Calculated properties

r²SCAN predicts that vanadium(IV) telluride (space group Pnnm, No. 58) (remark: not the ground state) has an electronic density of states near the Fermi level (within about 0.2 eV) of 0.387 states/eV per atom and a largest atomic spin magnetic moment of 1.367 μB. PBEsol gives hafnium iridium silicide (Hf2IrSi2) (space group P4/mbm, No. 127) (sheared by +1.5% between the [100] and [001] axes) an electronic density of states near the Fermi level (within about 0.2 eV) of 0.413 states/eV per atom, a strain energy per atom of 1.477 meV atom⁻¹ and a τ of 1.961 GPa. r²SCAN predicts that intermetallic HfZr2Ga4 (space group Immm, No. 71) has an electronic density of states near the Fermi level (within about 0.2 eV) of 0.395 states/eV per atom. PBEsol gives intermetallic IrCo5Ag2 (space group Amm2, No. 38) (+1% axial strain along [001] at fixed cross-section) an electronic density of states near the Fermi level (within about 0.2 eV) of 1.184 states/eV per atom, a spin polarisation in the vicinity of the Fermi level of -66.07 %, a largest atomic spin magnetic moment of 1.861 μB, a strain energy per atom of 1.106 meV atom⁻¹ and an axial stress under uniaxial loading (tensile positive) of 2.658 GPa. r2SCAN+rVV10 predicts that WInOBr4 (space group C2/m, No. 12) (remark: doubtful: the average over energy may be far from the value at the Fermi level itself, and can even change the other way) has an electronic density of states near the Fermi level (within about 0.2 eV) of 0.792 states/eV per atom. PBEsol predicts that ordered ZnSe0.5Te0.5 (space group Pmmn, No. 59) has an electronic density of states near the Fermi level (within about 0.2 eV) of 0.325 states/eV per atom. HSE06 predicts that intermetallic Ti2RhAl5 (space group C2/m, No. 12) has an electronic density of states near the Fermi level (within about 0.2 eV) of 0.374 states/eV per atom, a modulus of rigidity (Hill average) of 65.99 GPa, a Hill Young's modulus E_H of 169.3 GPa, a Voigt-Reuss-Hill Poisson ratio ν_VRH of 0.283, a longitudinal sound velocity v_l (polycrystalline) of 6.953 km/s and a polycrystalline transverse sound velocity of 3.826 km/s. rSCAN predicts that tin germanide (Sn2Ge) (space group Fm-3m, No. 225) has an electronic density of states near the Fermi level (within about 0.2 eV) of 0.405 states/eV per atom and a mean Fermi velocity ⟨v_F⟩ of 9.848 10⁵ m/s. vdW-DF2 gives Mn3FePd4 (space group P2/m) an electronic density of states near the Fermi level (within about 0.2 eV) of 0.688 states/eV per atom, a spin polarisation in the vicinity of the Fermi level of -54.31 % and a largest atomic spin magnetic moment of 3.732 μB. PBEsol gives intermetallic Fe7Al2 (space group P-3m1, No. 164) an electronic density of states near the Fermi level (within about 0.2 eV) of 0.864 states/eV per atom, a spin polarisation in the vicinity of the Fermi level of -20.00 % and a largest atomic spin magnetic moment of 2.269 μB. SG4 gives Hf3VC3N (space group R3m) an electronic density of states near the Fermi level (within about 0.2 eV) of 0.230 states/eV per atom. v2-sregTM gives rock-salt zinc telluride (space group Fm-3m, No. 225) an electronic density of states near the Fermi level (within about 0.2 eV) of 0.495 states/eV per atom and a mean Fermi velocity ⟨v_F⟩ of 5.950 10⁵ m/s. r2SCAN+SOC predicts that Sc2YS (space group R-3m) has an electronic density of states near the Fermi level (within about 0.2 eV) of 1.199 states/eV per atom. r²SCAN predicts that zinc silicide (Zn2Si) (space group Fm-3m, No. 225) has an electronic density of states near the Fermi level (within about 0.2 eV) of 0.195 states/eV per atom and a mean Fermi velocity ⟨v_F⟩ of 10.12 10⁵ m/s. LDA predicts that ditantalum carbide (space group I4/mcm, No. 140) has an electronic density of states near the Fermi level (within about 0.2 eV) of 0.442 states/eV per atom. HLE17 gives IrAg7 (space group Fm-3m) an electronic density of states near the Fermi level (within about 0.2 eV) of 0.295 states/eV per atom. LDA gives intermetallic YFeNi4 (space group F-43m, No. 216) an electronic density of states near the Fermi level (within about 0.2 eV) of 1.280 states/eV per atom, a spin polarisation in the vicinity of the Fermi level of -71.29 % and a largest atomic spin magnetic moment of 2.991 μB. vdW-DF3-opt1 gives InGe2 (space group I4/mmm) an electronic density of states near the Fermi level (within about 0.2 eV) of 0.447 states/eV per atom and a mean Fermi velocity ⟨v_F⟩ of 11.06 10⁵ m/s. PBEsol gives Ga3AsBi2 (space group P4/mmm) (on the lattice of Ga3PBi2) an electronic density of states near the Fermi level (within about 0.2 eV) of 0.451 states/eV per atom. PBEsol predicts that intermetallic ZrMnPd6 (space group P4/mmm, No. 123) has an electronic density of states near the Fermi level (within about 0.2 eV) of 0.680 states/eV per atom, a spin polarisation in the vicinity of the Fermi level of 15.12 %, a largest atomic spin magnetic moment of 3.863 μB, a magneto-crystalline anisotropy energy per atom (positive values indicate an easy axis) of -0.009 meV atom⁻¹, a K_u of -0.095 MJ/m³ and an atomic orbital magnetic moment (most magnetic element) of 0.013 μB. PBEsol+SOC predicts that intermetallic TaFe7 (space group Fm-3m, No. 225) (in the unit cell of TaPd7) has an electronic density of states near the Fermi level (within about 0.2 eV) of 1.327 states/eV per atom, a largest atomic spin magnetic moment of 2.987 μB and a largest absolute orbital contribution to an atom's magnetic moment of 0.127 μB. optB88-vdW gives ZrNiGa (space group P63/mmc) an electronic density of states near the Fermi level (within about 0.2 eV) of 0.954 states/eV per atom. PBEsol gives indium cadmium antimonide (InCdSb) (space group R3m, No. 160) an electronic density of states near the Fermi level (within about 0.2 eV) of 0.442 states/eV per atom. PBEsol predicts that Au2Pb3 (space group P63/mmc) (-0.5% biaxial strain in the (0001) plane) has an electronic density of states near the Fermi level (within about 0.2 eV) of 0.486 states/eV per atom, a strain energy per atom of 0.115 meV atom⁻¹ and an average of the two in-plane principal stresses (tension taken as positive) of -0.209 GPa. r²SCAN predicts that hcp Ru (space group P63/mmc) (+0.75% uniaxial strain along [11-20]) has an electronic density of states near the Fermi level (within about 0.2 eV) of 0.788 states/eV per atom, a mean Fermi velocity ⟨v_F⟩ of 6.651 10⁵ m/s, a strain energy per atom of 1.144 meV atom⁻¹ and an axial stress under uniaxial loading (tensile positive) of 3.815 GPa. LDA gives A7 P (space group R-3m) (-1% biaxial strain in the (0001) plane) an electronic density of states near the Fermi level (within about 0.2 eV) of 0.201 states/eV per atom and a mean Fermi velocity ⟨v_F⟩ of 6.535 10⁵ m/s. vdW-DF2 predicts that iron cobalt germanide (FeCo3Ge) (space group Cmcm, No. 63) (under 4 GPa) has an electronic density of states near the Fermi level (within about 0.2 eV) of 0.769 states/eV per atom, a spin polarisation in the vicinity of the Fermi level of -38.45 % and a largest atomic spin magnetic moment of 2.610 μB. r²SCAN predicts that manganese titanium vanadium oxide (MnTiVO4) (space group Cm, No. 8) ((010) plane strained biaxially by +0.8%) (remark: doubtful: the average over energy may be far from the value at the Fermi level itself, and can even change the other way) has an electronic density of states near the Fermi level (within about 0.2 eV) of 0.166 states/eV per atom. LDA gives intermetallic MnRhNiAl (space group Pmmm, No. 47) an electronic density of states near the Fermi level (within about 0.2 eV) of 0.409 states/eV per atom, a mean Fermi velocity ⟨v_F⟩ of 4.330 10⁵ m/s, a spin polarisation in the vicinity of the Fermi level of 5.56 %, a largest atomic spin magnetic moment of 3.373 μB, a magneto-crystalline anisotropy energy per atom (positive values indicate an easy axis) of -0.094 meV atom⁻¹ and a K_u of -1.239 MJ/m³. r²SCAN gives ZnGeSb (space group P-3m1, No. 164) an electronic density of states near the Fermi level (within about 0.2 eV) of 0.172 states/eV per atom. PBEsol predicts that PdCoNiAuIn6 (space group Pm, No. 6) ((001) plane strained biaxially by +1.5%) has an electronic density of states near the Fermi level (within about 0.2 eV) of 0.352 states/eV per atom and an average of the two in-plane principal stresses (tension taken as positive) of 2.548 GPa. optPBE-vdW predicts that barium hafnium bismuth oxide (Ba2HfBiO6) (space group P-1, No. 2) has an electronic density of states near the Fermi level (within about 0.2 eV) of 0.245 states/eV per atom.